Calculated properties

compound & space group & case & theory & mean distance to the nearest neighbour [Å] & distance between the film's outermost nuclei [Å] & shortest distance between two atoms [Å] \\
\hline
AuCuIn$_2$ & #164 & (10$\bar{1}$0) slab, film thickness 10.9 Å & DFT-PBEsol & 2.627 & 9.305 & 2.561 \\
ordered In$_{0.4}$Ga$_{0.6}$P$_{0.2}$As$_{0.8}$ & #119 & (100) slab, film thickness 6.1 Å & DFT-PBEsol & 2.488 & 4.710 & 2.452 \\